| crystal | space group | system | theory | remark | volume per atom [Å³ per atom] |
|---|---|---|---|---|---|
| iron germanide Fe5Ge | P-3m1 | in the ferromagnetic phase | mBEEF | doubtful | 11.7 |
| Ca2ZnSb2 | C2/m | +2% biaxial strain in the (010) plane | HSE06 | - | 28.5 |